nickel monosilicide (NiSi) (Pnma), Ag impurity, chemical potentials bounded by the elemental phases or spontaneous vacancy formation, competing compounds not considered by RPBE on r²SCAN geometries (remark: the same calculation in r2SCAN missed its lab check; this route is in doubt) → equilibrium activation energy of diffusion by Ni vacancies, from its most stable site (Ni-rich) 5.76 eV, equilibrium activation energy of diffusion by Si vacancies, from its most stable site (Ni-rich) 1.90 eV, equilibrium activation energy of diffusion by Ni vacancies, from its most stable site (Si-rich) 3.15 eV, equilibrium activation energy of diffusion by Si vacancies, from its most stable site (Si-rich) 2.99 eV
nickel monoaluminide (NiAl) (Pm-3m), Au impurity, chemical potentials bounded by the elemental phases or spontaneous vacancy formation, competing compounds not considered by PBEsol on r²SCAN geometries (remark: the same calculation in r2SCAN missed its lab check; this route is in doubt) → equilibrium activation energy of diffusion by Ni vacancies, from its most stable site (Ni-rich) 4.76 eV, equilibrium activation energy of diffusion by Ni vacancies, from its most stable site (Al-rich) 2.54 eV